First-principles data

amorphous InGaZn$_{4}$O$_{7}$ with an amorphous HfO$_{2}$ overlayer, Hf atom (bonded to 5 O at 1.98 to 2.05 Å; 2.9 Å from the defect's centre; 1.2 Å into the amorphous HfO2 from the interface) at an O vacancy with added 2 H (charge +4; 1.0 Å into the amorphous InGaZn4O7 from the interface) in a stack by r²SCAN ΔSCF on HSE06 geometries (remark: atoms' shifts narrowly missed their lab check; one small model of the interface; includes a wider rearrangement of the stack; the passivant doesn't stay bonded at the defect; the frozen core made Hf's shifts 21% too large in test molecules) => Hf 4f core-electron binding energy shift (ΔCEBE), zeroed at the interior average of the amorphous HfO$_{2}$ film without the defect 0.17 eV
amorphous SiO$_{2}$ with an amorphous HfO$_{2}$ overlayer, Hf atom (bonded to 7 O at 2.04 to 2.33 Å; 3.3 Å from the defect's centre; 0.2 Å into the amorphous HfO2 from the interface) at interstitial O (charge 0; 2.2 Å into the amorphous SiO2 from the interface) in a stack by PBEsol ΔSCF on HSE06 geometries (remark: atoms' shifts narrowly missed their lab check; one small model of the interface; the frozen core made Hf's shifts 21% too large in test molecules) => Hf 4f core-electron binding energy shift (ΔCEBE), zeroed at the interior average of the amorphous HfO$_{2}$ film without the defect 0.77 eV, Hf 4f initial-state shift with respect to the average binding energy in the interior of the amorphous HfO$_{2}$ without the defect 0.66 eV, core-hole screening part of the hafnium 4f XPS peak shift from the mean position inside the defect-free amorphous HfO$_{2}$ layer 0.11 eV
ordered Hf$_{0.5}$Zr$_{0.5}$O$_{2}$ (#7), platinum at the hafnium position, polar orthorhombic phase, Hf and Zr in alternate (001) planes, charge -4, atom: Hf with 7 O at 2.10 to 2.38 Å and 1 Pt at 2.61 Å, 2.6 Å from the defect by PBEsol ΔSCF on r²SCAN geometries (remark: such values missed their lab check, which had only other elements; the frozen core may make Hf's shifts 10 to 20% too large) => Hf 4f binding energy shift with respect to the pristine bulk -0.82 eV
monoclinic ZrO$_{2}$, complex formed by hafnium at the zirconium position and magnesium at the zirconium position, charge -2, atom: Hf with 7 O at 2.08 to 2.27 Å, part of the defect by PBEsol ΔSCF on r²SCAN geometries (remark: such values missed their lab check, which had only other elements; the frozen core may make Hf's shifts 10 to 20% too large) => Hf 4f XPS chemical shift vs. Hf on the Zr site (q = 0) -0.36 eV
m-HfO$_{2}$, complex formed by carbon at the oxygen position and the lithium interstitial, charge +1, on the O site with 4 Hf at 2.14 to 2.25 Å, atom: Hf with 6 O at 2.05 to 2.28 Å, 1 C at 2.13 Å and 1 Li at 2.81 Å, 2.1 Å from the defect by r²SCAN ΔSCF (remark: such values missed their lab check, which had only other elements; the frozen core may make Hf's shifts 10 to 20% too large) => Hf 4f binding energy shift with respect to the pristine bulk -0.60 eV, Hf 4f initial-state CLS vs. defect-free bulk -0.37 eV, final-state term of the Hf 4f CLS (referenced to the defect-free bulk) -0.23 eV
hexagonal La$_{2}$O$_{3}$ (#164), complex formed by hafnium at the lanthanum position and an oxygen interstitial, charge -1, atom: Hf with 5 O at 1.95 to 2.20 Å, part of the defect by HSE06 ΔSCF on r²SCAN geometries (remark: such values missed their lab check, which had only other elements; the frozen core may make Hf's shifts 10 to 20% too large) => Hf 4f XPS chemical shift vs. Hf on the La site (q = +1) -0.76 eV
layer of (100)-oriented o-Hf$_{0.5}$Zr$_{0.5}$O$_{2}$ with an amorphous SiO$_{2}$ underlayer, Hf atom (bonded to 6 O at 2.08 to 2.19 Å; 2.2 Å from the defect's centre; 3.5 Å into the orthorhombic Hf0.5Zr0.5O2 from the interface) at an O vacancy (charge +1; spin moment 1 μB; 4.5 Å into the orthorhombic Hf0.5Zr0.5O2 from the interface) in a stack by PBEsol ΔSCF on HSE06 geometries (remark: atoms' shifts narrowly missed their lab check; one small model of the interface; the alloy is an ordered stand-in; the mean of any spin-split line; includes a move of the unpaired electrons, which photoemission may not show; the frozen core made Hf's shifts 21% too large in test molecules) => Hf 4f BE shift with respect to the mean line of pristine o-Hf$_{0.5}$Zr$_{0.5}$O$_{2}$ 0.07 eV
HfO$_{2}$ on Si(110) with an interfacial SiO$_{2}$ layer, Hf atom (bonded to 5 O at 1.97 to 2.22 Å; 2.3 Å from the defect's centre; 1.4 Å into the amorphous HfO2 from the SiO2/HfO2 interface nearest the channel's upper face) at an O vacancy (charge 0; 0.6 Å into the amorphous SiO2 from the SiO2/HfO2 interface nearest the channel's upper face) in a stack by HSE06 ΔSCF (remark: atoms' shifts narrowly missed their lab check; one small model of the interface; without the defect, a final state kept from drawing electrons into an empty level; a final state kept from drawing electrons into an empty level; the frozen core made Hf's shifts 21% too large in test molecules) => XPS binding-energy shift of Hf 4f from the same atom's defect-free value -0.41 eV
HfO$_{2}$ (amorphous) on WS$_{2}$ (monolayer), Hf atom (bonded to 6 O at 2.05 to 2.23 Å; 2.4 Å from the defect's centre; 5.6 Å into the amorphous HfO2 from the interface) at an O vacancy (charge +2; 6.2 Å into the amorphous HfO2 from the interface) in a stack by r²SCAN ΔSCF on HSE06+D3(BJ) geometries (remark: atoms' shifts narrowly missed their lab check; one small model of the interface; includes a wider rearrangement of the stack; the frozen core made Hf's shifts 21% too large in test molecules) => Hf 4f core-electron binding energy shift (ΔCEBE), zeroed at the interior average of the amorphous HfO$_{2}$ film without the defect 0.93 eV